DFT results

When a lithium-on-molybdenum substitution (Li(Mo)) in WC-type MoC (site fraction 1/18) is calculated with r2SCAN+rVV10, the density of states within about 0.4 eV of the Fermi level is 0.278 states/eV per atom.
We ran DFT-PBEsol on Cd substituting for Pd (7-fold site) in Sr3PtPd8 (C2/m) (1 in 24) and found that its density of states within about 0.4 eV of the Fermi level is 0.608 states/eV per atom.
We ran PBEsol+SOC on TiVO4 (I4_1md, #109) and found that its density of states within about 0.4 eV of the Fermi level is 0.330 states/eV per atom, its largest spin moment on one atom is 0.960 μB and its largest orbital moment on one atom, in size is 0.022 μB.
When an aluminum-on-silicon substitution (Al(Si)) in HfRh4Zn2Si (P4/mmm, #123) (site fraction 1/4) is calculated with DFT-HSE06, the density of states within about 0.4 eV of the Fermi level is 0.165 states/eV per atom.
When TiAl6 (C2/m, #12) is calculated with vdW-DF-C09, the density of states within about 0.4 eV of the Fermi level is 0.642 states/eV per atom.
We ran MS-PBEl on Sc2Co3Pt (R-3m, #166) and found that its density of states within about 0.4 eV of the Fermi level is 0.652 states/eV per atom, its spin polarisation near the Fermi level is -22.59 % and its largest spin moment on one atom is 1.350 μB.
We ran DFT-PBEsol on a neutral carbon vacancy defect (Vac(C)) (next to 3 Ta and 3 Ti) in TiTa5Al2C4 (P-3m1, #164) (48 atoms per supercell) and found that its density of states within about 0.4 eV of the Fermi level is 0.268 states/eV per atom.
We ran DFT-r2SCAN on a mercury-on-aluminum substitution (Hg(Al)) (14-fold site) in CaCu4Al8 (C2/m, #12) (site fraction 1/16) and found that its density of states within about 0.4 eV of the Fermi level is 0.217 states/eV per atom.
We ran DFT (LDA) on a zinc-on-nickel substitution (Zn(Ni)) (site 3 of 4) in Ni4Cu3Al7 (Amm2, #38) (12.5% Zn substitution) and found that its density of states within about 0.4 eV of the Fermi level is 0.285 states/eV per atom.
When a bismuth-on-tin substitution (Bi(Sn)) (site 1 of 2) in Pd12CuSn3 (P4/mmm, #123) (site fraction 1/6) is calculated with DFT-HSE06, the density of states within about 0.4 eV of the Fermi level is 0.454 states/eV per atom.
When a cadmium-on-gold substitution (Cd(Au)) in TaFe4Au (F-43m, #216) (site fraction 1/4) is calculated with DFT-PBEsol, the density of states within about 0.4 eV of the Fermi level is 0.781 states/eV per atom, the spin polarisation near the Fermi level is -16.58 %, the net spin moment of the cell is 24.64 μB and the largest spin moment on one atom is 1.678 μB.
When La4FeOsRh2Si8 (Cm) is calculated with DFT-r2SCAN, the density of states within about 0.4 eV of the Fermi level is 0.390 states/eV per atom and the energy of mixing from La2FeRhSi4 and La2OsRhSi4 in the Amm2 structure is -1.064 meV/atom.
When neutral antisite zinc on the hafnium sublattice (Zn(Hf)) in ScHfZn2 (P4/mmm, #123) (32 atoms per supercell) is calculated with DFT-r2SCAN, the density of states within about 0.4 eV of the Fermi level is 0.655 states/eV per atom.
When a neutral tin vacancy defect (Vac(Sn)) (site 2 of 3) in AuSn4Sb3 (Pmn2_1, #31) (32 atoms per supercell) is calculated with DFT-PBEsol (remark: doubtful: a label or description may not fit the structure that was computed), the density of states within about 0.4 eV of the Fermi level is 0.377 states/eV per atom.
We ran DFT (LDA) on a neutral nickel vacancy defect (Vac(Ni)) (5-fold site) in Ni2HfGe2 (P4/nmm, #129) (40 atoms per supercell) and found that its density of states within about 0.4 eV of the Fermi level is 0.513 states/eV per atom.
When a scandium-on-germanium substitution (Sc(Ge)) in MnGaGe (P4/nmm, #129) (site fraction 1/8) is calculated with DFT-PBEsol, the density of states within about 0.4 eV of the Fermi level is 0.579 states/eV per atom, the spin polarisation near the Fermi level is -39.90 %, the net spin moment of the cell is 13.25 μB and the largest spin moment on one atom is 1.837 μB.
When Hf substituting for Nb in β-Nb2C (P-31m) (1 in 18) is calculated with HSEsol+SOC, the density of states within about 0.4 eV of the Fermi level is 0.368 states/eV per atom.
When a neutral germanium vacancy defect (Vac(Ge)) (site 5 of 5) in SnGe3 (C2, #5) (36 atoms per supercell) is calculated with DFT (LDA), the density of states within about 0.4 eV of the Fermi level is 0.218 states/eV per atom.
We ran DFT (LDA) on a tin-on-aluminum substitution (Sn(Al)) (site 2 of 5) in Ti2NbAl9 (C2/m, #12) (site fraction 1/27) and found that its density of states within about 0.4 eV of the Fermi level is 0.344 states/eV per atom.
We ran mTASK on a tin-on-indium substitution (Sn(In)) in AuCu4In (F-43m, #216) (site fraction 1/4) and found that its density of states within about 0.4 eV of the Fermi level is 0.309 states/eV per atom.
We ran DFT (LDA) on an antimony-on-tungsten substitution (Sb(W)) (site 2 of 2) in W2MoVSe8 (Pmm2, #25) (site fraction 1/4) and found that its density of states within about 0.4 eV of the Fermi level is 0.484 states/eV per atom.
When WMo2Al (P4_2/mmc, #131) is calculated with HSEsol, the density of states within about 0.4 eV of the Fermi level is 0.354 states/eV per atom.
When a neutral nitrogen vacancy defect (Vac(N)) in MgHf4InN2 (P-6m2, #187) (32 atoms per supercell) is calculated with DFT-r2SCAN, the density of states within about 0.4 eV of the Fermi level is 0.484 states/eV per atom.
We ran DFT-PBEsol on a nickel-on-chromium substitution (Ni(Cr)) (site 2 of 3) in Cr5B6 (Cmmm, #65) (site fraction 1/20) and found that its density of states within about 0.4 eV of the Fermi level is 0.643 states/eV per atom.